Calculated properties

At the DFT-HSE06 level, a pair made of an aluminum dopant on a silicon site and an aluminum dopant on a silicon site in 3C-SiC [F4̄3m] (3C polytype, charge -1, spin 1/2, about C2v symmetry, nucleus: Si with 4 C at 1.87 to 1.90 Å, 4.78 Å from the atom with the most spin, mean of 2 alike) (remark: the isotropic part lacks core polarization) shows an isotropic ²⁹Si hyperfine coupling a of 3.41 MHz and an axial ²⁹Si hyperfine coupling b (A∥ = a + 2b) of -1.98 MHz. According to DD-PBE0 on HSE06 geometries, a pair made of oxygen at an interstitial site and a substitutional tellurium dopant in Si (charge +1, spin 1/2, about Cs symmetry, nucleus: Si with 4 Si at 2.35 to 2.36 Å, 5.75 Å from the atom with the most spin, mean of 2 alike, the higher in isotropic coupling's size of 2 such) (remark: probably depends on the cell's size; the isotropic part lacks core polarization) has an isotropic ²⁹Si hyperfine coupling a of -21.9 MHz and an axial ²⁹Si hyperfine coupling b (A∥ = a + 2b) of -0.37 MHz.